Simulation summary

## C4H5NO3 (P212121)
r²SCAN+rVV10 results
density-of-states mass of conduction electrons: 24 m_0
NC (300 K): 2.9e+21 cm^-3
energy separation between the two lowest conduction bands: 0.00 eV
effective mass (holes): 19 m_0
density-of-states mass md* for holes: 23 m_0
VB effective density of states at 300 K: 2.7e+21 cm^-3